| formula | symmetry | system | functional | result |
|---|---|---|---|---|
| Ga7N3P4 | Cm | Si_Ga defect (site 4 of 7), on 1 of 21 sublattice sites | r2SCAN | lattice constant a 6.206 Å; lattice constant b 3.582 Å; lattice constant c 20.62 Å; mean distance from the doped site to its nearest neighbour 1.746 Å; change in volume per atom 0.102 % |
| RhPt3 | R-3m | - | r2SCAN | lattice constant a 2.764 Å; lattice constant c 27.06 Å; density 19.15 g/cm³; mean distance to the nearest neighbour 2.726 Å; shortest distance between two atoms 2.714 Å |
| VPd12Ag3 | P4/mmm | - | r2SCAN | lattice constant a 3.930 Å; lattice constant c 15.70 Å |
| ScZrTiAl | P4/nmm | - | r2SCAN | lattice constant a 4.196 Å; lattice constant c 8.936 Å |